crystal, case, theory, remark, ν̃_harm [cm⁻¹]
α-cristobalite SiO2(101) with 4.9 single silanols per nm², "band of the Si-O stretch of O bonded to Hf and Si (mixed with the Hf-O stretch of O bonded to Hf and Si; bend of OH bonded to Si; one mode per cell) at the reacting site after the step Si-O-H* + HfCl4 → Si-O-HfCl3* + HCl (earlier: SiCl4 binds at O-H and loses Cl as HCl, then H2O replaces the grafted group's Cl with OH, releasing HCl (three times)), 1.6 nm² cell", rev-vdW-DF2, such values missed their lab check in r2SCAN+rVV10; the product may have lower forms, 1005